Computed values

Task: estimate the r²SCAN result for TiTa3C4 (space group Pm-3m).
Answer: modulus of rigidity (G) 235 GPa and modulus of elasticity 568 GPa

Task: estimate the HSE result for rock-salt sodium chloride.
Answer: computed direct band gap 6.65 eV
In experiments on it, the band gap is 8.5 eV (NaCl type).

Task: estimate the r2SCAN+rVV10 result for the (11$\bar{2}$0) surface of rhombohedral Mg$_4$TeSe$_3$ (space group R3m).
Answer: ionization energy 5.9 eV

Q: What does r²SCAN give for monoclinic CsCO$_2$F (space group P2$_1$/m)?
A: The computed bandgap is 5.7 eV.

Q: What does r²SCAN give for cubic perovskite calcium titanate?
A: The net magnetic moment μ is 0.0 μ_B/atom.

Task: estimate the diffusion Monte Carlo on cohesion (with LDA's fixed nodes) result for Bi2O2(SO3) (space group P1).
Answer: DMC cohesive energy 3.93 eV per atom

Task: estimate the r²SCAN result for rhombohedral BaPtI$_6$ (space group R$\bar{3}$).
Answer: average volume per atom 42 Å³/atom

Task: estimate the r2SCAN+rVV10 result for monoclinic PS$_2$ (space group P2$_1$).
Answer: compression modulus 15 GPa

Q: What does r²SCAN give for cubic Co$_6$Sn$_2$B (space group Fm$\bar{3}$m)?
A: The density is 9.38 g cm⁻³, the energy above the convex hull of competing phases is 153 meV per atom, the cohesive energy of the solid is 4.47 eV per atom and the N(E$_F$) is 0.61 per eV per atom.

Q: What does r²SCAN give for orthorhombic Ti$_3$CBi (space group Cmcm)?
A: The modulus of rigidity (G) is 56 GPa and the modulus of elasticity is 146 GPa.

Task: estimate the linear response in r2SCAN result for Ti4ZnGa5 (space group P4/m).
Answer: electron-phonon coupling constant λ (r2SCAN) 0.26

Q: What does r²SCAN give for orthorhombic Ho$_2$Th (space group Immm)?
A: The density is 9.94 g cm⁻³ and the N(E$_F$) is 1.454 per eV per atom.

Q: What does r²SCAN give for monoclinic Sc$_3$FeGe$_3$ (space group C2/m)?
A: The net magnetic moment μ is 0.0 μ_B/atom.

Task: estimate the r²SCAN result for monoclinic Er$_2$Fe$_2$Ge$_2$C (space group C2/m).
Answer: density 8.88 g cm⁻³, energy above the convex hull of competing phases -43 meV per atom and N(E$_F$) 0.27 per eV per atom

Q: What does r2SCAN+rVV10 give for orthorhombic BaCaMgP$_2$ (space group Cmc2$_1$)?
A: The average volume per atom is 26 Å³/atom.

Task: estimate the r²SCAN result for orthorhombic K$_2$PbIn$_2$O$_6$ (space group Cmcm).
Answer: compression modulus 76 GPa

Q: What does r2SCAN+rVV10 give for SrCd2Cl6 (space group P-31m)?
A: The ΔH$_f$ is -1.9 eV per atom.

Task: estimate the r²SCAN result for rhombohedral Ca$_3$FeO$_6$ (space group R$\bar{3}$).
Answer: density 3.43 g cm⁻³, energy above the convex hull of competing phases 90 meV per atom, cohesive energy of the solid 5.14 eV per atom and N(E$_F$) 0.65 per eV per atom

Task: estimate the r2SCAN+rVV10 result for monoclinic K$_3$GeTe$_3$ (space group C2/c).
Answer: compression modulus 13 GPa

Task: estimate the r2SCAN+rVV10 result for orthorhombic Sb$_4$Se$_3$S$_3$ (space group Pmc2$_1$).
Answer: compression modulus 25 GPa

Task: estimate the AFQMC on cohesion (with the RPA's size correction) result for Li2CaGeO4 (space group I-42m).
Answer: AFQMC cohesive energy 5.01 eV per atom and correlation fraction of the cohesive energy (E$_{coh}$^corr/E$_{coh}$) 35 %

Task: estimate the r2SCAN+DMFT at 600 K, paramagnetic result for rhombohedral Nb$_3$N$_2$ (space group R$\bar{3}$c).
Answer: m*/m$_{DFT}$ from DMFT 1.09, γ$_{DMFT}$ per f.u. 6.2 mJ/(mol K²), instantaneous local moment (DFT+DMFT) 1.639 μ_B, DMFT persistent local moment 0.05 μ_B and DMFT-calculated electronic gap of the paramagnet 0.0 eV

Task: estimate the r²SCAN result for hexagonal TiFeAs (space group P$\bar{6}$2m).
Answer: ΔH$_f$ -0.7 eV per atom

Q: What does r²SCAN give for hexagonal BaTcO$_3$?
A: The density is 6.94 g cm⁻³, the energy above the convex hull of competing phases is -73 meV per atom and the cohesive energy of the solid is 5.78 eV per atom.

Q: What does r²SCAN give for cubic CePtSb (space group F$\bar{4}$3m) (remark: the magnetic order is undecided)?
A: The largest atomic magnetic moment is 0.91 μ_B, the saturation magnetic polarisation J$_s$ is 0.00 T and the min(E$_{non}$-FM) − E$_{FM}$ is 0.0 meV per magnetic atom.

Q: What does r²SCAN give for fergusonite lanthanum niobate (space group C2/c)?
A: The density is 5.85 g cm⁻³, the energy above the convex hull of competing phases is -84 meV per atom and the cohesive energy of the solid is 7.05 eV per atom.
As measured, it has a density of 5.906 g/cm³ (monoclinic, powder, X-ray density, XRD unit cell).

Task: estimate the r²SCAN result for trigonal BaCa$_2$Cl$_6$ (space group P$\bar{3}$1m).
Answer: modulus of rigidity (G) 9 GPa and modulus of elasticity 25 GPa

Q: What does r²SCAN give for tetragonal Na$_2$Sc$_2$Sb$_2$O (space group I4/mmm)?
A: The average volume per atom is 23 Å³/atom.

Q: What does derived from r2SCAN and from the RPA on formation and cohesion (on r2SCAN's orbitals) give for tetragonal La$_5$Sb$_4$S (space group I4/m)?
A: The discrepancy in energy of formation between the random-phase approximation and the exchange-correlation functional is 0.144 eV per atom.

Task: estimate the r²SCAN result for monoclinic MnFe$_4$Ge$_3$ (space group Pm).
Answer: density 7.88 g cm⁻³, energy above the convex hull of competing phases 84 meV per atom, cohesive energy of the solid 4.20 eV per atom and N(E$_F$) 0.40 per eV per atom

Task: estimate the r²SCAN result for the (110) surface of Zr3Cu3C (space group Fd-3m).
Answer: workfunction 3.5 eV

Q: What does r²SCAN give for cubic FeCo$_{10}$B$_3$ (space group Fm$\bar{3}$m)?
A: The density is 8.13 g cm⁻³, the energy above the convex hull of competing phases is 71 meV per atom, the cohesive energy of the solid is 5.12 eV per atom and the N(E$_F$) is 0.95 per eV per atom.